At the EAM (force field) level, the (001) surface of Au3Ag2 (Immm) (14.3 Å film) shows a specific surface energy of 0.90 J/m^2. According to DFT (PBE), a Zn atom occupying a Cu lattice site in tetragonal rubidium copper telluride RbCuTe (P4/nmm, no. 129) (25% Zn-doped, under +1% (001) epitaxial strain) has a unit-cell parameter a of 4.769 Å, a c-axis lattice parameter of 8.075 Å, an average distance from the dopant site to its 4 nearest neighbors of 2.821 Å and a relative variation of the volume per atom of 0.127 %. According to DFT-LDA, a neutral vacant Si site (site 1 of 9) in rhombohedral GeSi9 (R3m, no. 160) (30 atoms per supercell) has an average outward displacement of the defect's nearest neighbors of -0.349 Å and a maximum host-atom displacement Δr_max of 0.626 Å. At the DFT (PBEsol) level, a neutral vacant Al site (site 5 of 5) in trigonal WMoAl10 intermetallic (P312, no. 149) (36 atoms per supercell) shows an average outward displacement of the defect's nearest neighbors of -0.029 Å and a maximum host-atom displacement Δr_max of 0.143 Å. According to DFT (PBEsol), a (1 1 0)-oriented tetragonal CNZr2 surface (P4/mmm, no. 123) (film thickness 6.9 Å) has a specific surface energy of 1.69 J/m^2. At the r2SCAN meta-GGA level, a (10-10)-oriented hexagonal BaCl2 surface (film thickness 6.9 Å) shows an ionisation energy of 7.69 eV. At the DFT (PBE) level, the (10-10) facet of trigonal NiCu2Al3 intermetallic (P-3m1, no. 164) (film thickness 7.1 Å) (remark: doubtful: it includes the strain energy of another functional's geometry) shows a specific surface energy of 1.31 J/m^2. At the TPSS level, Mg2SnBr6 (C2/m) shows a theoretical direct gap Eg,dir of 3.258 eV. According to DFT (PBE), C substituting for P (next to 6 Al) in ScAl2P3 (P-6m2) (1 in 12) has a substitution energy of 2.62 eV. At the r2SCAN meta-GGA level, a neutral Si vacancy (next to 1 Mo, 5 Si and 4 W) in W2MoSi6 (Fmmm) (27-atom cell) shows a density of states N(E) averaged over approximately EF ± 0.4 eV of 0.345 states/eV per atom. At the DFT (PBEsol) level, a (1 0 0)-oriented FeB-type SiTi surface (Pnma, no. 62) (film thickness 6.5 Å) shows a nearest-neighbor distance averaged over all atoms of 2.427 Å, an extent of the slab's atomic coordinates along the surface normal of 4.804 Å and a smallest interatomic separation of 2.363 Å. According to DFT (PBE), a neutral vacant Si site (site 2 of 2) in monoclinic GeO8Si3 (C2/m, no. 12) (36-atom cell, μi = μi(pure element)) has a formation energy of 13.65 eV.